Computed values

Task: estimate the r2SCAN+rVV10 result for the (103) surface of CsPd2Sb2 (I4/mmm) (remark: perhaps lowered by a distortion).
Answer: surface energy 0.4 J/m2

Q: What does r2SCAN give for Ta3C2(10-11) surface (P-3m1, trigonal)?
A: The surface energy is 2.1 J/m2.